First-principles data

ordered Ge0.375Si0.625 (R3m, no. 160) (uniaxially strained by -1.6% along [0001]) was studied in LDA, where its computed band gap equals 0.33 eV.
Within HSE12+SOC, Pt7Cu (Fm-3m, no. 225) (remark: doubtful) is found to have a density of states within about 0.2 eV of the Fermi level of 0.711 states/eV per atom.
Within HSE, CaBi2ZrO6 (R-3, no. 148) (remark: doubtful: it includes the strain energy of another functional's geometry) is found to have a formation energy of -2.25 eV per atom.
Within LDA, NaH3N3C3O3Cl (R3m) (-1.5% biaxial strain in the (0001) plane) is found to have a volume of 12.2 Å³ per atom.
Within TASK, CsGeSbI6 (P312, no. 149) (remark: doubtful) is found to have an electron effective mass of 1.35 electron masses.
Within HSE, MoSiGe (P3_212, no. 153) (+0.75% (0001) biaxial strain) is found to have a strain normal to the (0001) plane of -0.443 %.
TlBiTe2 (R3m, no. 160) was studied in PET-MAD-S 1.6 (machine-learned potential), where its mean lattice thermal conductivity at 300 K equals 0.661 W/(m K), its lattice thermal conductivity across the c axis at 300 K equals 0.687 W/(m K), its lattice thermal conductivity along the c axis at 300 K equals 0.610 W/(m K) and its mean lattice thermal conductivity at 300 K with a single isotope of each element equals 0.662 W/(m K).
Within LDA, Rb2CaI3Cl (Immm) is found to have a formation energy of -2.14 eV per atom.
Within GGA-PBEsol, Ta2MnFeRu4 (I4/mmm, no. 139) is found to have a magnetic moment of 0.96 μB per atom.
Ca2LaSc (P4mm) (on the lattice of Ca2LaY) was studied in rMS-RPBEl, where its density of states within about 0.2 eV of the Fermi level equals 1.429 states/eV per atom and its mean Fermi velocity equals 1.245 10⁵ m/s.
InAl2NSb2 (Cm, no. 8) was studied in PET-OMat-S (machine-learned potential) (remark: without LO-TO splitting), where its highest zone-center phonon equals 786 cm⁻¹.
Within sX-LDA, WPt (Pmma) (remark: doubtful: the average over energy may be far from the value at the Fermi level itself, and can even change the other way) is found to have a density of states within about 0.2 eV of the Fermi level of 0.499 states/eV per atom.
BaLaAuS2Se (Cmcm) was studied in r²SCAN, where its volume equals 27.5 Å³ per atom.
Au3Ge (Pm-3m, no. 221) was studied in vdW-DF3-opt2, where its density of states within about 0.2 eV of the Fermi level equals 0.283 states/eV per atom.
ordered In0.8Al0.2P0.2As0.8 (Imm2, no. 44) (uniaxially strained by +3% along [100]) was studied in LDA (remark: doubtful: the gap is so narrow that the bands may be crossed or inverted), where its computed band gap equals 0.09 eV.
Within HISS, ZrTi2CuGa2 (I4/mmm, no. 139) is found to have a computed band gap of 0.00 eV.
ScRhSi (P-62m) was studied in GGA-PBEsol, where its elastic constant C33 equals 220.5 GPa, its elastic constant C44 equals 106.6 GPa, its Poisson's ratio (Hill average) equals 0.274, its longitudinal speed of sound in a polycrystal equals 6.687 km/s, its transverse speed of sound in a polycrystal equals 3.730 km/s and its elastic Debye temperature equals 497.4 K.
Y3GaO (Pm-3m, no. 221) was studied in HISS, where its density of states within about 0.2 eV of the Fermi level equals 0.520 states/eV per atom, its shear modulus (Hill average) equals 52.83 GPa, its Young's modulus (Hill average) equals 133.1 GPa, its elastic constant C11 equals 164.9 GPa, its elastic constant C12 equals 55.88 GPa and its elastic constant C44 equals 51.73 GPa.
ordered MgHf0.5Zr0.5N2 (P2/m, no. 10) was studied in LDA, where its formation energy equals -1.79 eV per atom.
Li2YO6I (R-3) (at 12 GPa) was studied in r²SCAN, where its lowest optical phonon at the zone centre (negative if imaginary) equals 172.2 cm⁻¹, its mean electronic relative permittivity equals 3.418, its long-wavelength refractive index (mean over directions) equals 1.849 and its birefringence (extraordinary less ordinary index) equals 0.025.
Lu2Si2O7 (Fd-3m, no. 227) was studied in MACE-MPA-0 (machine-learned potential), where its longitudinal speed of sound in a polycrystal equals 6.967 km/s, its transverse speed of sound in a polycrystal equals 3.892 km/s and its elastic Debye temperature equals 601.0 K.
Within PET-OMat-S (machine-learned potential), Pt2Ag5 (C2/m, no. 12) is found to have a lowest optical phonon at the zone centre (negative if imaginary) of 77.63 cm⁻¹.
Within HSE, LaSc2NO2 (P-3m1, no. 164) is found to have a density of states within about 0.2 eV of the Fermi level of 0.129 states/eV per atom, a shear modulus (Hill average) of 128.2 GPa, a Young's modulus (Hill average) of 307.4 GPa, an elastic constant C11 of 357.1 GPa, an elastic constant C12 of 76.23 GPa and an elastic constant C13 of 91.49 GPa.
Within WC, AuPd (I4_1/amd, no. 141) (at the lattice parameters of AuCu) is found to have a density of states within about 0.2 eV of the Fermi level of 0.620 states/eV per atom and a mean Fermi velocity of 4.378 10⁵ m/s.